Task: estimate the r²SCAN result for YbRu [Pm-3m].
Answer: nearest neighbours (Yb–Ru) 2.88 Å

Task: estimate the r²SCAN result for Ta2VRu5 [Pbam].
Answer: states at Fermi level with spin-orbit coupling 0.36 per eV per atom and cohesive energy with spin-orbit coupling 6.66 eV/atom

Task: estimate the HSE06 result for C32H26CoF6N4O6 [P-1].
Answer: computed band gap 3.10 eV

Task: estimate the HSE06 result for LuMnF7 [P21/m].
Answer: sizes of the largest moments within atomic spheres (Mn) 2.49 μB

Task: estimate the HSE06 result for Ba5As3H [P63/mcm].
Answer: computed least direct gap 1.11 eV and computed band gap with spin-orbit coupling 1.10 eV

Task: estimate the r²SCAN result for Y2MgPd4Ga3 [P-4m2].
Answer: plasma frequency 4.48 eV, rms Fermi velocity 5.39 ×10⁵ m/s, resistivity times mean free path 13.7 ×10⁻¹⁶ Ω m², lowest plasma frequency 4.17 eV, highest plasma frequency 4.64 eV and resistivity times mean free path along best axis 12.3 ×10⁻¹⁶ Ω m²

Q: What does r²SCAN give for Y3GaO6 [Cmc21]?
A: The bulk over shear modulus is 2.20, the longitudinal sound speed is 6.67 km/s, the transverse sound speed is 3.55 km/s, the mean sound speed is 3.96 km/s, the Debye temperature is 499 K and the minimum lattice thermal conductivity is 1.4 W/(m K).

Q: What does r²SCAN give for ScRuGe [Pnma]?
A: The quadrupole coupling size (Ru) is 37.7 MHz, the highest NQR line (Ru) is 11.1 MHz, the field gradient Vzz (Ge) is 6.54 ×10²¹ V/m², the field gradient's asymmetry (Ge) is 0.13, the quadrupole coupling size (Ge) is 31.0 MHz and the highest NQR line (Ge) is 5.16 MHz.